PBE0-D3(BJ)/SMD//B3LYP-D4 run on reaction HF + GaCl2(PH2)(H2O) → PH3 + GaFCl2(H2O) in aqueous solution, undissociated solutes at 1 mol L⁻¹ in pure water, no explicit solvent molecules (remark: checked against only a few measurements; the continuum hydrates HF too weakly) finished: Gibbs free energy of reaction at 25 °C = -33.6 kJ mol⁻¹
ωB97M-V//ωB97X-D3(BJ) run on NH3 elimination from gaseous BCl3(NH3)⁺ yielding BCl3⁺ (remark: not checked against measurements) finished: ΔE of dissociation at 0 K = 2.38 eV
r2SCAN meta-GGA run on zinc-blende Si0.5Ge0.5, selenium substitutional on silicon (Se_Si), atomically ordered alloy, net magnetization 0 μB/cell (q = +2), 1 μB/cell (q = +1) (remark: such values missed their lab check) finished: energy released on relaxing charge state +2 from the equilibrium geometry of charge state +1 to its own = 0.03 eV, electron–phonon coupling strength (Huang–Rhys factor) in charge state +2, from the geometry of charge state +1 = 1.1, effective vibrational energy ħΩ of the charge +2 state along the +2/+1 configuration coordinate = 26 meV, energy released on relaxing charge state +1 from the equilibrium geometry of charge state +2 to its own = 0.03 eV, electron–phonon coupling strength (Huang–Rhys factor) in charge state +1, from the geometry of charge state +2 = 1.1, effective vibrational energy ħΩ of the charge +1 state along the +2/+1 configuration coordinate = 27 meV
scalar-relativistic Hartree-Fock run on free pair of neutral helium and rhodium atoms, lowest state found, referenced to the free atoms (remark: not checked against measurements) finished: interatomic potential energy U(r) at r = 0.7 Å = 67.73 eV, interatomic potential energy U(r) at r = 0.8 Å = 41.44 eV, interatomic potential energy U(r) at r = 0.9 Å = 25.91 eV, interatomic potential energy U(r) at r = 1 Å = 16.40 eV, interatomic potential energy U(r) at r = 1.1 Å = 10.53 eV, interatomic potential energy U(r) at r = 1.2 Å = 6.888 eV
RPBE run on a 6-atom Sb cluster on Ru(0001), unreacted with the surface (remark: the same calculation in r2SCAN+rVV10 missed its lab check; a larger cell may hold a lower, longer shape) finished: energy of the heaped or upright form less the flat-lying form = 2.74 eV
RPBE//r²SCAN+rVV10 run on α-cristobalite SiO2(101) with 4.9 single silanols per nm², reaction O-Zr(C5H5)(NMe2)2* + H2O + H2O → O-Zr(C5H5)(NMe2)(OH)* + HNMe2 + H2O (co-reactant's ligand exchange; following O-H* + ZrCp(NMe2)3 → O-Zr(C5H5)(NMe2)2* + HNMe2; the grafted Zr is bonded to one O of the surface), 1.63 nm² cell (remark: r2SCAN+rVV10 missed its lab check on barriers; a higher saddle may lie on the way) finished: activation barrier from the adsorbed state = 1.04 eV, saddle-point energy relative to the separated reactants = 0.56 eV, reverse reaction barrier relative to the adsorbed product state = 0.90 eV, max(E_j − E_i) over all states i and later states j of the reaction path, including the desorbed state = 1.04 eV
ωB97M-V//ωB97X-D3(BJ) run on gaseous HfCp(OH)⁻, anion of: (cyclopentadienyl)(hydroxo)hafnium finished: spin multiplicity of the ground state = 2
r2SCAN meta-GGA run on interstitial H near the interfaces of HfO2 on an interfacial SiO2 layer on Si(110), 0.1 Å into the amorphous SiO2 from interface 3, the second interface of SiO2 with HfO2, bonded to 1 O at charge +1, bonded to 2 Hf at charge -1 (remark: one site in one model; shallow levels aren't counted) finished: equilibrium trap charge state with E_F at E_v of Si = 1 e, charge state of lowest formation energy at the Si conduction band minimum = -1 e